{"formula": "Ca3Cu2O4I2", "sg": "I4/mmm", "xc": "r²SCAN+rVV10", "electron affinity of the monolayer [eV]": 5.76, "single-layer thickness (outermost atoms, center to center) [Å]": 9.57, "lattice strain on going from bulk to free-standing monolayer [%]": 0.0, "bulk interlayer spacing [Å]": 12.81, "shortest interlayer contact [Å]": 4.25}
{"formula": "zircon (ZrSiO4)", "case": "substitutional nitrogen impurity at the oxygen site neighboring a substitutional aluminum impurity at the silicon site", "xc": "r²SCAN", "remark": "the host may rearrange around Al_Si–N_O(+2)", "metastable double donor level (2+/+) above Ev [eV]": 2.01}